Calculated properties

At the PET-OMat-S (machine-learned potential) level, Pt5Ge in C2/m, monoclinic shows a G_H of 35.29 GPa, a Young's modulus (Voigt–Reuss–Hill average) of 100.3 GPa, a Hill-averaged Poisson ratio of 0.421, a longitudinal wave velocity of the polycrystalline aggregate of 3.737 km s⁻¹, a transverse elastic wave velocity in the polycrystal of 1.380 km s⁻¹ and a θ_D from elastic constants of 186.5 K.